Task: estimate the r2SCAN meta-GGA result for knorringite (Mg3Cr2Si3O12).
Answer: magnetic moment 0.0 μB per atom

Q: What does r2SCAN+U give for Ba1 Co2 O8 P2 [P-3, trigonal]?
A: The magnetic moment is 0.0 μB per atom.

Q: What does r2SCAN+rVV10 give for As4 Se8 Si1 [C2, monoclinic]?
A: The magnetic moment is 0.0 μB per atom.

Task: estimate the r2SCAN+rVV10 result for Ba3Mo2O9 [R-3c].
Answer: magnetic moment 0.0 μB per atom

Q: What does r2SCAN+rVV10 give for Al2 Ge1 Zr1 [I4/mmm, tetragonal]?
A: The magnetic moment is 0.0 μB per atom.

Task: estimate the r2SCAN meta-GGA result for Ti4 V3 [R-3m, rhombohedral].
Answer: magnetic moment 0.0 μB per atom

Task: estimate the HSE06 hybrid DFT result for O5 Sr1 Ti2 [Pmmn, orthorhombic].
Answer: magnetic moment 0.0 μB per atom

Task: estimate the optB86b-vdW result for Pd3 S4 [R-3m, rhombohedral].
Answer: magnetic moment 0.0 μB per atom